Simulation summary

TiTaCr4 (space group F-43m)
functional: SOGGA
density of electronic states g(E) within roughly 0.2 eV on either side of the Fermi level: 0.624 states/eV per atom